Calculations on a top Ga atom (originally bonded to 5 F) carrying 3 hfac (the surface has 3 F fewer) on 5-coordinated surface site of GaF$_3$ (01-12) (cell area 2.01 nm²) with r2SCAN+rVV10 (remark: a state may be metastable; crowded by its periodic images) yield a Bader charge of the Ga atom of 2.24 e, a total Bader charge of the ligands of -2.09 e, an outward displacement of the Ga atom of 1.55 Å, a length of the Ga atom's shortest bond to the surface of 1.88 Å and a number of the Ga atom's remaining bonds to the surface of 3. Calculations on a top Ga atom (originally bonded to 3 O) carrying 3 HCOO (the surface has 3 H on its O atoms) on clean β-Ga$_2$O$_3$(010) (cell area 1.37 nm²) with r2SCAN+rVV10 (remark: a state may be metastable; the surface is metastable, as it has a lower form) yield a Bader charge of the Ga atom of 2.02 e, a total Bader charge of the ligands of -2.07 e, an outward displacement of the Ga atom of 1.80 Å, a length of the Ga atom's shortest bond to the surface of 1.88 Å and a number of the Ga atom's remaining bonds to the surface of 2.